Relaxed structures from a DFT study of interstitial H near the interface of Al2O3 on In-terminated InAs(001)

They can include metastable forms and reference structures, such as a clean host or a free molecule. Learned potentials proposed many of the starting structures, and made any amorphous part.

A periodic cell (Al62As40H3In48O104, charge +1), relaxed in r2SCAN:
257
Lattice="12.2171 0 0 0 12.2171 0 -0.1269 -0.2775 28.9809" pbc="T T T"
O 10.122 10.03 0.011
In 2.701 0.202 0.304
In 11.931 9.02 0.405
In 8.927 6.108 0.5
In 6.311 8.714 0.452
In 6.165 2.954 0.559
In 9.194 11.852 0.603
As 1.398 4.112 1.399
As 4.457 7.31 1.599
As 1.43 10.591 1.707
As 10.723 1.317 1.892
As 4.42 1.478 1.856
As 10.63 7.39 1.997
As 7.397 10.571 1.966
As 7.538 4.549 2.086
In -0.011 5.686 3.108
In 3.041 9.041 3.074
In 9.14 2.902 3.339
In 2.88 3 3.328
In 9.032 8.978 3.342
In 0.042 12.061 3.414
In 5.903 12.123 3.416
In 5.889 6.005 3.458
H 2.726 6.346 3.829
As 1.693 7.204 4.537
As 4.438 10.471 4.846
As 10.614 10.524 4.848
As 1.484 1.415 4.924
As 7.567 1.373 4.853
As 10.695 4.382 4.863
As 7.5 7.517 4.909
As 4.432 4.408 4.973
In 9.074 5.925 6.296
In 6.048 2.879 6.404
In 6.017 9.041 6.433
In 3.002 12.068 6.377
In 9.06 12.056 6.403
In 12.126 2.866 6.453
In 2.977 5.929 6.568
In 11.873 9.229 6.713
As 4.528 1.341 7.938
As 7.576 4.438 7.9
As 10.575 1.359 7.95
As 1.4 4.393 8.004
As 10.557 7.377 7.963
As 4.545 7.497 7.985
As 1.497 10.565 7.956
As 7.543 10.553 7.97
In 2.989 2.865 9.465
In 9.058 2.916 9.467
In 6.064 5.918 9.498
In 3.044 9.045 9.487
In 9.039 8.978 9.489
In 6.044 12.091 9.536
In 12.115 12.073 9.476
In 12.089 5.879 9.555
As 1.495 7.461 10.871
As 1.425 1.372 10.997
As 7.556 1.442 11.044
As 4.534 4.349 10.992
As 7.566 7.443 11.043
As 10.608 10.517 10.957
As 10.552 4.358 11.1
As 4.493 10.597 11.055
In 2.973 5.927 12.409
In 0.027 9 12.376
In 6.018 8.998 12.534
In 9.105 12.082 12.483
In 2.962 -0.057 12.587
In 12.1 2.799 12.602
In 9.102 5.971 12.646
In 6.016 2.896 12.662
As 4.383 7.484 13.929
As 10.834 7.494 13.909
As 7.494 10.654 13.947
As 1.449 4.419 13.977
As 1.405 10.564 13.989
As 10.65 1.208 14.194
As 4.458 1.384 14.229
As 7.459 4.522 14.208
In 9.208 9.146 15.169
In 8.779 2.586 15.38
In 3.192 3.287 15.543
In 0.015 5.939 15.531
In 2.927 9.127 15.54
H 8.231 7.702 15.628
In 5.737 5.995 15.665
In 12.002 11.671 15.748
In 5.886 11.876 15.731
O 7.2 1.327 16.006
O 4.738 10.082 16.114
O 11.001 9.893 16.263
O 4.01 5.011 16.523
O 10.884 5.104 16.735
O 6.392 7.546 16.932
O 1.39 6.714 16.985
O 3.783 7.702 17.135
O 1.191 0.067 17.224
Al 5.17 8.766 17.218
O 2.383 2.609 17.342
O 8.312 9.8 17.267
O 8.93 2.668 17.423
O 1.742 9.623 17.479
Al 3.033 6.106 17.599
O 9.747 7.718 17.585
Al 7.957 8.06 17.596
Al 9.793 5.94 17.727
Al 7.254 1.361 17.777
O 11.453 1.761 17.779
O 8.141 5.335 17.792
O 6.002 0.081 17.94
Al 0.924 1.675 17.93
Al 10.731 9.192 17.855
Al 1.32 8.071 18.131
O 8.653 0.462 18.445
Al 1.853 11.139 18.391
Al 8.668 10.955 18.529
Al 8.205 3.786 18.568
O 5.716 9.632 18.605
Al 9.978 1.753 18.708
O 6.713 2.795 18.732
O 10.43 10.669 18.797
O 11.993 8.46 18.917
O 3.423 11.469 18.926
Al 2.93 3.133 18.965
O 2.603 4.871 18.954
Al 5.1 11.239 19
O 2.429 7.352 19.297
O 7.573 7.703 19.323
O 5.511 5.135 19.431
O 10.008 5.878 19.471
O 1.587 2.122 19.593
O 9.196 3.045 19.858
Al 6.37 6.512 19.905
O 0.78 11.528 19.879
O 8.038 10.224 19.955
O 4.223 2.644 20.089
Al 5.788 3.547 20.051
Al 6.57 9.168 20.201
Al 11.188 11.518 20.153
O 10.611 0.944 20.305
O 0.228 6.189 20.332
O 5.265 7.834 20.35
Al 1.938 5.698 20.423
O 11.543 3.401 20.462
Al 11.127 5.047 20.526
Al 3.555 7.921 20.537
Al 11.638 7.831 20.572
Al 9.06 6.627 20.824
O 5.546 10.791 20.768
Al 0.824 2.8 21.032
O 9.895 8.17 20.951
O 7.461 6.084 21.249
O 2.974 9.426 21.233
Al 1.536 -0.056 21.412
Al 10.091 2.407 21.358
Al 8.929 9.744 21.432
O 3.092 6.52 21.496
O 10.609 10.542 21.525
O 3.293 0.091 21.622
Al 4.222 1.652 21.644
O 6.691 3.594 21.577
O 1.715 4.23 21.566
O 5.923 1.096 21.656
O 10.116 5.542 21.866
O 7.355 8.818 21.935
Al 4.087 10.658 21.927
O 0.304 8.284 21.97
O 0.831 1.406 22.099
Al 6.597 11.749 22.24
O 8.769 1.692 22.344
O 8.277 11.181 22.343
Al 1.665 9.343 22.515
O 0.848 10.941 22.467
Al 7.072 2.186 22.602
Al 7.089 5.16 22.718
O 3.831 2.712 22.939
O 10.991 2.986 22.915
O 5.282 5.184 22.991
Al 4.035 6.424 22.956
Al 11.423 10.775 23.099
O 4.827 7.937 23.161
O 5.363 10.947 23.174
Al 1.504 4.583 23.345
Al 8.985 0.218 23.437
O 0.134 5.621 23.402
Al 6.541 8.17 23.384
O 10.858 0.23 23.502
O 8.473 4.356 23.511
Al 12.076 1.708 23.64
Al 10.443 4.975 23.578
O 3.02 10.403 23.598
O 7.159 0.595 23.786
Al 0.021 7.436 23.784
O 1.795 8.234 23.848
Al 4.796 3.748 23.911
O 2.845 5.579 24.029
O 7.234 6.635 23.974
O 6.35 2.87 24.185
O 11.497 9.379 24.177
O 1.078 3.146 24.267
O 10.477 6.743 24.291
Al 4.263 11.332 24.445
O 8.948 11.361 24.939
O 6.586 9.099 24.965
O 4.5 0.708 25.059
Al 8.347 3.64 25.113
Al 2.697 9.18 25.061
O 0.659 0.897 25.22
Al 6.5 1.297 25.33
O 10.082 4.146 25.328
O 4.516 4.538 25.545
Al 7.506 10.488 25.525
Al 3.405 5.954 25.707
O 0.365 7.513 25.687
Al 7.349 6.424 25.764
O 3.593 7.752 25.773
O 4.226 10.17 25.778
O 8.185 2.022 25.897
Al 1.325 2.463 25.866
Al 12.009 9.276 25.892
Al 10.487 6.913 26.023
O 1.459 10.143 26.007
O 7.274 4.644 26.152
Al 5.228 8.448 26.169
O 6.47 11.755 26.221
O 11.409 10.921 26.409
Al 0.706 11.779 26.394
O 8.782 7.136 26.482
Al 9.731 11.198 26.527
Al 4.113 1.416 26.63
O 5.887 6.893 26.572
O 5.662 2.264 26.724
O 2.773 2.405 26.746
Al 5.684 4.068 26.764
Al 10.908 4.033 26.858
O 8.459 9.984 26.916
O 0.176 3.111 27.004
O 2.296 5.634 27.04
O 10.777 8.443 26.979
O 11.409 5.712 27.075
Al 5.128 10.998 27.107
Al 0.77 6.587 27.162
Al 8.741 1.793 27.596
O 4.064 -0.007 27.742
O 9.56 0.237 27.69
O 5.527 9.419 27.714
Al 9.114 8.583 27.752
O 10.06 2.916 27.948
O 0.972 0.355 27.977
H 9.055 5.02 28.012
O 5.032 4.267 28.397
O 0.998 7.551 28.552
O 7.573 1.538 28.846
In 11.932 2.012 28.781
O 8.037 7.735 28.92
In 3.154 5.152 28.972

A periodic cell (Al62As40H3In48O104, net moment 1 μB), relaxed in r2SCAN:
257
Lattice="12.2171 0 0 0 12.2171 0 -0.1269 -0.2775 28.9809" pbc="T T T"
O 10.157 10.021 0.003
In 2.685 0.172 0.321
In 6.3 8.75 0.478
In 11.964 9.025 0.478
In 8.889 6.142 0.594
In 6.125 3.098 0.682
In 9.268 11.812 0.672
As 1.388 4.18 1.436
As 4.399 7.333 1.538
As 4.416 1.474 1.849
As 1.456 10.577 1.782
As 10.716 1.376 1.91
As 10.653 7.394 2.042
As 7.407 10.585 1.991
As 7.443 4.7 2.26
In 0.075 5.783 3.236
In 3.018 8.932 3.202
In 2.848 2.962 3.315
In 9.105 2.963 3.382
In 9.093 9.032 3.378
In 0.009 12.066 3.433
In 5.902 12.145 3.436
In 5.723 6.212 3.631
H 4.667 7.425 4.566
As 1.51 7.408 4.79
As 1.49 1.388 4.946
As 7.576 1.378 4.877
As 10.736 4.383 4.885
As 4.46 10.472 4.857
As 10.645 10.534 4.907
As 4.39 4.34 4.959
As 7.641 7.541 4.976
In 12.175 8.925 6.349
In 6.04 2.875 6.418
In 9.169 5.921 6.373
In 6.048 9.027 6.433
In 3.005 12.031 6.415
In 9.086 12.048 6.42
In 12.158 2.862 6.476
In 2.972 5.962 6.463
As 7.579 4.439 7.9
As 10.64 7.449 7.941
As 1.447 10.502 7.893
As 4.527 1.337 7.954
As 10.587 1.365 7.962
As 1.435 4.421 7.988
As 4.549 7.477 7.959
As 7.55 10.563 7.983
In 9.086 8.983 9.447
In 3.038 9.058 9.426
In 12.131 12.024 9.425
In 2.984 2.876 9.458
In 9.062 2.918 9.466
In 6.066 5.93 9.487
In 12.093 5.892 9.516
In 6.054 12.092 9.542
As 1.516 7.459 10.85
As 1.421 1.352 10.968
As 4.544 4.35 10.989
As 7.591 7.455 11.017
As 10.621 10.517 10.957
As 4.491 10.582 11.039
As 7.566 1.443 11.054
As 10.568 4.365 11.086
In 2.978 5.929 12.397
In 0.04 8.987 12.353
In 6.029 8.991 12.506
In 9.118 12.077 12.479
In 2.968 -0.059 12.559
In 12.108 2.789 12.574
In 9.107 5.971 12.621
In 6.019 2.897 12.657
As 4.395 7.483 13.922
As 10.838 7.492 13.898
As 7.497 10.647 13.939
As 1.448 4.415 13.967
As 1.415 10.556 13.973
As 10.66 1.209 14.193
As 4.457 1.378 14.221
As 7.468 4.522 14.204
In 9.214 9.14 15.158
In 8.783 2.582 15.374
In 3.188 3.282 15.533
In 0.013 5.935 15.521
In 2.935 9.123 15.523
H 8.236 7.702 15.643
In 5.741 5.991 15.654
In 12.013 11.659 15.725
In 5.89 11.872 15.717
O 7.204 1.323 16.004
O 4.737 10.081 16.12
O 11.001 9.892 16.262
O 4.009 5.007 16.518
O 10.89 5.106 16.742
O 6.386 7.54 16.938
O 1.387 6.71 16.984
O 3.775 7.7 17.144
O 1.181 0.069 17.223
Al 5.165 8.761 17.22
O 2.381 2.61 17.342
O 8.311 9.8 17.271
O 8.927 2.667 17.422
O 1.741 9.625 17.476
Al 3.03 6.1 17.586
O 9.746 7.718 17.591
Al 7.957 8.059 17.588
Al 9.794 5.94 17.729
Al 7.254 1.359 17.773
O 11.453 1.78 17.792
O 8.142 5.335 17.794
O 6.004 0.079 17.938
Al 0.921 1.679 17.93
Al 10.729 9.193 17.852
Al 1.321 8.072 18.126
O 8.652 0.462 18.447
Al 1.85 11.141 18.386
Al 8.664 10.954 18.53
Al 8.203 3.784 18.566
O 5.712 9.63 18.606
Al 9.975 1.756 18.71
O 6.711 2.794 18.728
O 10.426 10.668 18.799
O 11.992 8.462 18.914
O 3.42 11.473 18.923
Al 2.927 3.136 18.963
O 2.601 4.875 18.953
Al 5.097 11.239 18.995
O 2.415 7.357 19.308
O 7.572 7.704 19.323
O 5.51 5.134 19.429
O 10.004 5.88 19.474
O 1.585 2.128 19.596
O 9.191 3.045 19.86
Al 6.367 6.513 19.901
O 0.776 11.533 19.876
Al 5.787 3.547 20.047
O 8.032 10.23 19.96
O 4.222 2.645 20.087
Al 6.566 9.169 20.201
Al 11.184 11.52 20.151
O 10.606 0.945 20.308
O 0.221 6.191 20.337
O 5.261 7.834 20.347
Al 1.934 5.707 20.419
O 11.537 3.404 20.469
Al 11.121 5.05 20.531
Al 3.551 7.923 20.539
Al 11.635 7.836 20.569
Al 9.053 6.631 20.821
O 5.54 10.792 20.766
Al 0.822 2.806 21.034
O 9.891 8.173 20.95
O 7.455 6.085 21.248
O 2.968 9.429 21.232
Al 1.529 -0.048 21.409
Al 10.084 2.405 21.362
Al 8.924 9.746 21.435
O 3.091 6.519 21.496
O 10.602 10.548 21.524
O 3.286 0.095 21.618
Al 4.219 1.653 21.642
O 6.69 3.593 21.572
O 1.708 4.239 21.567
O 5.918 1.093 21.655
O 10.108 5.546 21.867
O 7.35 8.816 21.935
Al 4.079 10.662 21.923
O 0.296 8.294 21.968
O 0.824 1.411 22.102
Al 6.592 11.747 22.249
O 8.762 1.687 22.348
O 8.272 11.174 22.358
Al 1.658 9.351 22.515
O 0.839 10.948 22.463
Al 7.066 2.186 22.601
Al 7.085 5.159 22.718
O 3.826 2.714 22.933
O 10.982 2.988 22.918
O 5.278 5.179 22.991
Al 4.034 6.421 22.957
Al 11.416 10.785 23.097
O 4.824 7.933 23.158
O 5.352 10.944 23.173
Al 1.497 4.594 23.347
O 0.125 5.63 23.409
Al 6.536 8.169 23.387
Al 8.975 0.216 23.454
O 10.848 0.234 23.506
O 8.466 4.356 23.512
Al 12.068 1.714 23.645
Al 10.433 4.983 23.579
O 3.005 10.403 23.595
O 7.148 0.592 23.788
Al 0.01 7.447 23.793
O 1.781 8.24 23.847
Al 4.79 3.745 23.915
O 2.842 5.584 24.03
O 7.23 6.634 23.975
O 6.346 2.868 24.176
O 11.482 9.396 24.178
O 1.074 3.152 24.263
O 10.461 6.752 24.288
Al 4.25 11.325 24.444
O 6.575 9.1 24.964
O 8.932 11.37 24.965
O 4.473 0.699 25.051
Al 8.344 3.638 25.116
Al 2.668 9.185 25.072
O 0.636 0.914 25.233
Al 6.494 1.299 25.332
O 10.081 4.152 25.322
O 4.509 4.534 25.545
Al 7.492 10.484 25.541
Al 3.405 5.957 25.711
O 0.351 7.531 25.683
Al 7.328 6.413 25.767
O 3.569 7.758 25.776
O 4.206 10.165 25.778
O 8.181 2.025 25.901
Al 1.327 2.476 25.866
Al 11.975 9.296 25.9
Al 10.457 6.918 26.02
O 1.428 10.163 26.008
O 7.263 4.636 26.151
Al 5.208 8.449 26.167
O 6.449 11.753 26.222
O 11.376 10.95 26.434
Al 0.679 11.799 26.415
O 5.853 6.883 26.546
O 8.757 7.108 26.505
Al 4.102 1.403 26.629
Al 9.692 11.213 26.57
O 5.645 2.254 26.695
O 2.774 2.406 26.741
Al 5.676 4.046 26.768
Al 10.924 4.039 26.842
O 10.739 8.453 26.944
O 8.436 9.972 26.932
O 0.206 3.152 27.011
O 2.272 5.638 27.025
O 11.383 5.727 27.075
Al 5.109 10.994 27.108
Al 0.75 6.601 27.153
Al 8.711 1.841 27.627
O 4.039 -0.019 27.74
O 9.434 0.234 27.741
O 5.52 9.416 27.709
Al 9.109 8.579 27.764
O 10.088 2.913 27.917
O 0.959 0.375 27.995
H 8.964 4.944 28.159
O 5.013 4.284 28.388
O 0.986 7.573 28.532
In 11.959 2.072 28.812
O 7.544 1.796 28.882
O 8.026 7.755 28.942
In 3.13 5.168 28.961

A periodic cell (Al62As40H3In48O104, net moment 1 μB), relaxed in r2SCAN:
257
Lattice="12.2171 0 0 0 12.2171 0 -0.1269 -0.2775 28.9809" pbc="T T T"
In 2.696 0.22 0.303
In 11.935 9.028 0.428
In 8.925 6.113 0.511
In 6.312 8.72 0.465
In 6.169 2.972 0.58
In 9.206 11.845 0.613
As 1.4 4.113 1.392
As 4.452 7.311 1.594
As 1.432 10.607 1.707
As 10.723 1.325 1.886
As 4.42 1.485 1.855
As 10.628 7.397 2.006
As 7.396 10.58 1.967
As 7.539 4.563 2.102
In -0.015 5.682 3.11
In 3.043 9.051 3.073
In 9.143 2.905 3.345
In 2.877 3.004 3.329
In 9.029 8.984 3.353
In 0.039 12.072 3.415
In 5.9 12.13 3.421
In 5.884 6.02 3.465
H 2.727 6.355 3.822
As 1.689 7.209 4.526
As 4.437 10.476 4.849
As 10.618 10.53 4.846
As 1.483 1.422 4.926
As 7.565 1.379 4.851
As 10.694 4.386 4.869
As 7.497 7.526 4.917
As 4.428 4.415 4.97
In 9.071 5.928 6.302
In 6.044 2.885 6.406
In 6.017 9.053 6.442
In 3.004 12.076 6.38
In 9.062 12.063 6.404
In 12.128 2.874 6.459
In 2.971 5.94 6.564
In 11.877 9.232 6.713
As 4.528 1.347 7.941
As 7.571 4.441 7.904
As 10.579 1.363 7.953
As 1.405 4.4 8.005
As 10.558 7.381 7.961
As 4.544 7.5 7.984
As 1.498 10.57 7.957
As 7.547 10.561 7.972
In 2.991 2.87 9.467
In 9.057 2.918 9.467
In 6.057 5.919 9.5
In 3.044 9.048 9.487
In 9.043 8.983 9.486
In 6.048 12.097 9.535
In 12.115 12.075 9.479
In 12.087 5.882 9.551
As 1.495 7.462 10.873
As 1.426 1.377 10.997
As 4.532 4.352 11.002
As 7.566 7.445 11.039
As 10.607 10.521 10.962
As 7.557 1.444 11.051
As 10.553 4.359 11.095
As 4.496 10.599 11.052
In 2.968 5.929 12.415
In 0.028 9.004 12.376
In 6.017 8.996 12.527
In 9.109 12.088 12.49
In 2.965 -0.055 12.58
In 12.092 2.795 12.601
In 9.097 5.965 12.637
In 6.02 2.9 12.667
As 4.386 7.483 13.933
As 10.834 7.488 13.902
As 7.496 10.647 13.948
As 1.444 4.416 13.981
As 1.41 10.566 13.988
As 10.654 1.206 14.207
As 4.461 1.38 14.23
As 7.462 4.524 14.216
In 9.217 9.141 15.162
In 8.779 2.585 15.377
In 3.193 3.284 15.538
In 0.011 5.939 15.53
In 2.928 9.123 15.53
In 5.733 5.987 15.665
H 8.237 7.703 15.651
In 12.004 11.659 15.743
In 5.888 11.87 15.726
O 7.202 1.322 16.009
O 4.732 10.081 16.126
O 11.007 9.877 16.267
O 4.004 5.005 16.53
O 10.885 5.105 16.744
O 6.384 7.542 16.941
O 1.385 6.708 16.994
O 1.188 0.067 17.231
O 3.775 7.697 17.153
Al 5.162 8.761 17.224
O 2.384 2.608 17.344
O 8.31 9.801 17.268
O 8.93 2.664 17.427
O 1.744 9.624 17.486
Al 3.028 6.099 17.594
O 9.745 7.716 17.598
Al 7.957 8.061 17.585
Al 9.792 5.939 17.734
Al 7.257 1.357 17.777
O 11.457 1.777 17.794
O 8.141 5.334 17.806
O 6.007 0.077 17.946
Al 0.926 1.676 17.931
Al 10.732 9.186 17.858
Al 1.324 8.071 18.132
Al 1.855 11.14 18.392
O 8.657 0.46 18.45
Al 8.668 10.953 18.529
Al 8.207 3.781 18.571
O 5.711 9.628 18.61
Al 9.979 1.753 18.71
O 6.715 2.791 18.735
O 10.431 10.665 18.799
O 11.995 8.457 18.919
O 3.423 11.474 18.933
Al 2.931 3.133 18.963
O 2.602 4.871 18.958
Al 5.1 11.238 19
O 2.418 7.353 19.313
O 7.574 7.705 19.32
O 5.509 5.132 19.432
O 10.012 5.879 19.477
O 1.592 2.121 19.596
O 9.199 3.045 19.863
Al 6.374 6.509 19.894
O 0.781 11.527 19.882
Al 5.789 3.545 20.049
O 8.038 10.224 19.956
O 4.225 2.642 20.088
Al 6.572 9.164 20.197
Al 11.189 11.516 20.151
O 10.611 0.942 20.308
O 0.227 6.184 20.339
O 5.267 7.828 20.35
Al 1.939 5.702 20.423
O 11.545 3.398 20.473
Al 11.127 5.044 20.531
Al 3.558 7.918 20.539
Al 11.639 7.827 20.57
Al 9.061 6.625 20.825
O 5.548 10.79 20.77
Al 0.831 2.8 21.033
O 9.896 8.167 20.954
O 7.461 6.08 21.243
O 2.977 9.425 21.233
Al 1.536 -0.055 21.412
Al 10.093 2.404 21.361
Al 8.93 9.741 21.43
O 3.096 6.516 21.499
O 10.609 10.541 21.524
O 3.293 0.091 21.624
Al 4.223 1.65 21.641
O 6.693 3.591 21.574
O 1.718 4.231 21.567
O 5.923 1.092 21.655
O 10.114 5.538 21.869
O 7.357 8.814 21.933
Al 4.088 10.657 21.927
O 0.305 8.285 21.966
O 0.831 1.406 22.1
Al 6.598 11.744 22.238
O 8.769 1.687 22.343
O 8.278 11.176 22.343
Al 1.665 9.343 22.511
O 0.849 10.941 22.467
Al 7.073 2.183 22.6
Al 7.09 5.155 22.713
O 3.829 2.711 22.933
O 10.987 2.984 22.922
O 5.284 5.178 22.99
Al 4.039 6.42 22.957
Al 11.424 10.774 23.097
O 4.829 7.933 23.158
O 5.365 10.943 23.174
Al 1.508 4.585 23.345
Al 8.984 0.213 23.438
O 0.136 5.621 23.402
Al 6.543 8.166 23.381
O 10.857 0.228 23.499
O 8.47 4.348 23.508
Al 12.076 1.707 23.64
Al 10.446 4.973 23.579
O 3.021 10.4 23.595
O 7.159 0.59 23.783
Al 0.022 7.437 23.785
O 1.798 8.232 23.842
Al 4.795 3.743 23.91
O 2.849 5.578 24.03
O 7.238 6.63 23.966
O 6.347 2.863 24.177
O 11.497 9.377 24.171
O 1.081 3.146 24.262
O 10.478 6.742 24.286
Al 4.265 11.327 24.445
O 8.947 11.355 24.939
O 4.494 0.704 25.049
O 6.585 9.094 24.96
Al 8.352 3.636 25.112
Al 2.692 9.178 25.06
O 0.655 0.899 25.213
Al 6.5 1.294 25.325
O 10.083 4.151 25.326
O 4.516 4.531 25.543
Al 7.503 10.483 25.522
Al 3.411 5.953 25.71
O 0.369 7.517 25.68
Al 7.344 6.416 25.757
O 3.588 7.753 25.771
O 4.223 10.166 25.778
O 8.188 2.018 25.89
Al 1.326 2.464 25.863
Al 12.004 9.276 25.889
Al 10.478 6.911 26.018
O 1.454 10.145 25.997
O 7.274 4.638 26.145
Al 5.224 8.445 26.166
O 6.464 11.75 26.213
O 11.405 10.923 26.401
Al 0.702 11.78 26.388
O 5.873 6.881 26.549
O 8.773 7.127 26.476
Al 9.724 11.189 26.534
Al 4.113 1.409 26.624
O 5.661 2.257 26.707
O 2.777 2.402 26.736
Al 5.687 4.057 26.76
Al 10.91 4.036 26.857
O 8.449 9.976 26.912
O 0.181 3.12 26.996
O 2.293 5.636 27.034
O 10.762 8.444 26.956
O 11.408 5.717 27.069
Al 5.128 10.992 27.109
Al 0.77 6.592 27.157
Al 8.74 1.794 27.595
O 4.065 -0.01 27.737
O 9.542 0.23 27.69
Al 9.111 8.579 27.749
O 5.529 9.411 27.71
O 10.065 2.912 27.936
O 0.973 0.361 27.962
H 9.067 5.025 28.023
O 5.044 4.264 28.391
O 0.989 7.57 28.537
O 7.565 1.562 28.838
In 11.948 2.023 28.786
O 8.031 7.735 28.913
In 3.162 5.145 28.969
O 10 9.752 28.974
